Calculated properties

α-cristobalite SiO2(101) terminated by 4.9 non-geminal single silanol groups per nm², reaction O-AlMe2* + H → O-AlMe(CH2)* + H2 (hydrogen abstraction by a radical; following O-H* + AlMe3 → O-AlMe2* + CH4; the grafted Al is bonded to one O and one OH of the surface), 1.63 nm² cell by r2SCAN+rVV10 => Bader charge of the reacting C atom at the transition state -0.78 e
bare W(110), reaction Ru(tmm)(CO)3 → C7H5O3Ru* + H* (by C-H scission; Ru(tmm)(CO)3 = tricarbonyl(trimethylenemethane)ruthenium) at a full inhibitor layer of acetylacetone (enol) (bound by Hacac → C5H7O2* + ½ H2; 2.7 per nm²), less one molecule per cell,, 1.48 nm² cell by r2SCAN+rVV10 => Bader charge of the reacting C atom at the transition state -0.64 e, Bader charge of the reacting H atom at the transition state -0.12 e